Formula, Case, Theory, Remark, Segregation energy from the same sort of site in bulk Al3Sc (negative if bound) at the most stable site [eV]
S substituting for Sc at the Σ3 (112)[1-10] symmetric tilt grain boundary in L12 Al3Sc, segregant areal density 0.61 nm^-2, GGA-PBEsol, not checked against measurements, -1.87